Crystal, Space group, System, Method, Remark, Result
atomic H on Al–Sc-terminated Al3Sc(111) in the presence of 10.3 preadsorbed H per nm², -, A = 2.03 nm², r2SCAN+rVV10//rev-vdW-DF2, the same calculation in rev-vdW-DF2 missed its lab check on clean surfaces; the clean surface's cell may differ in width, ΔΔE_ads vs. clean surface (positive = weaker binding) 0.43 eV
O-transfer channel of the gas-phase RuCl4 + N2O reaction leading to RuOCl4 + N2, -, -, ωB97M-V//ωB97X-D3(BJ), this method missed its lab check on transition metals' reaction enthalpies; a ground state's spin is unsure, "molar reaction enthalpy ΔrH at T = 298 K -118.3 kJ mol⁻¹; reaction Gibbs free energy (T = 100 °C, p = 1 bar) -112.0 kJ mol⁻¹; reaction Gibbs free energy (T = 200 °C, p = 1 bar) -111.2 kJ mol⁻¹; reaction Gibbs free energy (T = 300 °C, p = 1 bar) -110.6 kJ mol⁻¹; reaction Gibbs free energy (T = 400 °C, p = 1 bar) -110.2 kJ mol⁻¹"
monoclinic HfO2, P21/c, "Cu replacing Hf, -2 charge state with 1 unpaired electron, Cu relaxed away from the lattice site, without free-carrier scattering, orientationally averaged", r2SCAN + T-matrix and Boltzmann transport, this method missed its lab check on dopants that give free carriers; the defect's scattering is probably a little low; leaves out scattering by the defect's spin or reorientation; the host's anharmonic force constants fit less well than usual, "defect concentration giving ΔκL/κL,0 = −10% at 300 K 3.7e+19 cm^-3; defect concentration giving ΔκL/κL,0 = −50% at 300 K 5.5e+20 cm^-3"
C vacancy with added 4 H near the interface of nitrided SiO2 on the polar faces of 4H-SiC, -, "3.8 Å from interface 1 into the 4H-SiC, Si-face (0001) 4H-SiC in contact with nitrided SiO2", HSE, one site in one model, "net magnetic moment (spin only) in charge state +1 1 μ_B; maximum Hirshfeld spin moment on a single atom (Si), charge state +1 0.14 μ_B"
tetragonal O3SrTi, I4/mcm, "Co replacing Ti, net magnetization 2 μB (q = +1), 1 μB (q = 0)", HISS, the same atoms are lower as another defect; the spin is unsure; depends on the cell's size; the host itself traps this carrier about as well; may include a distortion of the host itself; this method missed its lab check, (0/+) thermodynamic transition level above the valence band edge 0.46 eV; (0/+) thermodynamic transition level below the conduction band edge 3.60 eV
amorphous oxide with a metal composition of In:Ga:Zn = 10:1:1, -, "In atom (bonded to 6 O; 3.60 Å from the defect) at an O vacancy (charge 0; the missing O was bonded to 2 Ga and 1 Zn; nearest metals Ga at 1.5 Å, Ga at 1.7 Å, Zn at 2.1 Å, Ga at 3.2 Å and In at 3.5 Å)", r²SCAN, not checked against measurements; a learned potential made the glass; it may ionize in a larger cell; with the core hole its sign may differ, In 1s BE shift (initial state only) vs. mean In BE of the defect-free film -0.03 eV; initial-state ΔBE(In 1s) vs. the same atom without the defect 0.21 eV
SiHCl3(ad) → SiHCl2(ad) + Cl(ad) on NiSi(111) (Ni/Si-terminated) with dmap precoverage 1.9 nm⁻², -, "1.54 nm² cell, dmap: 1-dimethylamino-2-propoxide", r2SCAN+rVV10//rev-vdW-DF2, the same calculation in rev-vdW-DF2 missed its lab check on clean surfaces' barriers; the layer has a lower arrangement that the search missed; the saddle is mainly another motion than the bond's breaking, activation energy from the adsorbed reactant 0.47 eV; activation energy of the reverse reaction from the separately adsorbed products 2.22 eV
NNb, P-6m2, "La replacing Nb, chemical potentials bounded by the elemental phases or spontaneous vacancy formation, competing compounds not considered", PBEsol on r2SCAN geometries, not checked against measurements, "solution energy of La under Nb-rich conditions, relative to bulk La 3.87 eV; solution energy of La under N-rich conditions, relative to bulk La 1.21 eV"
gaseous Rh(CO)(N2), -, name: carbonyl(dinitrogen)rhodium, G0W0@ωB97X-D3(BJ)//ωB97X-D3(BJ), not checked against measurements, "binding energy of occupied level 13 counted down from the HOMO, degenerate levels counted once 34.8 eV; binding energy of occupied level 14 counted down from the HOMO, degenerate levels counted once 35.6 eV"
(2×2) phase of fcc-site O on Ir(111) at 1/4 ML coverage, -, "intact adsorbed TiI4, coverage = 0.98/nm2", r2SCAN on r2SCAN+rVV10 geometries, "at best metastable, as a reacted form is lower; a bond of the surface opens", Φ (with adsorbate) 5.56 eV
N2OSi2, Cmc21, "Sc replacing Si, charge 0, spin 1/2, about C1 symmetry, nucleus: N with 3 Si at 1.72 to 1.73 Å, 2.76 Å from the atom with the most spin", HSE, -, principal component of A(¹⁴N) with the smallest absolute value -0.88 MHz; ¹⁴N principal hyperfine coupling constant (middle by magnitude) -1.07 MHz; principal ¹⁴N hyperfine coupling constant of largest magnitude 5.91 MHz; part of the ¹⁴N hyperfine constant a_iso due to core-electron spin polarization -2.19 MHz
AlN(10-10) surface with each top-layer Al capped by one OH and each top-layer N by one H, -, "band of the bend of OH bonded to Al (mixed with the Al-O stretch of OH bonded to Al; one mode per cell) at the reacting site after the step O-H* + Hf(NMe2)4 → O-Hf(NMe2)3* + HNMe2, simulation cell of 0.9 nm²", rev-vdW-DF2, not checked against measurements; the product may have lower forms, IR intensity per cell with the field normal to the surface 18 km/mol